Task: estimate the r²SCAN+D3(BJ) result for orthorhombic SnSSe in Ima2, no. 46 (ordered Ima2 structure with 57% unlike-atom pairs).
Answer: average volume per atom 31 Å³/atom